Simulation summary

| crystal | symmetry | method | remark | ΔEf [eV/atom] |
|---|---|---|---|---|
| Cu2PbPAs | P4mm | PET-OMAD-S (machine-learned potential) | - | 0.1 |
| TaSbSe5 | I4mm | LAK | doubtful: it includes the strain energy of another functional's geometry | 0.1 |
| Ta2Cu | P4/mmm | PW91 | - | 0.7 |
| KLaIrO4 | I4mm | DFT (PBE) | doubtful: it includes the strain energy of another functional's geometry | -1.8 |